Calculated properties

| compound | case | method | remark | stable charge with the Fermi level at the VBM of amorphous ZrO2 [e] | stable charge with the Fermi level at the CBM of amorphous ZrO2 [e] |
|---|---|---|---|---|---|
| O vacancy with 2 added H atoms near the amorphous ZrO$_{2}$/amorphous Al$_{2}$O$_{3}$ interface | 0.1 Å deep in a-Al$_{2}$O$_{3}$, measured from interface 1 | HSE | one site in one model; shallow levels aren't counted; the passivant doesn't stay bonded at the defect; the defect moves or rebonds away from this site; a nearby site is lower; a lower state of another sort isn't counted; its depth differs with its charge | 4 | 0.00 |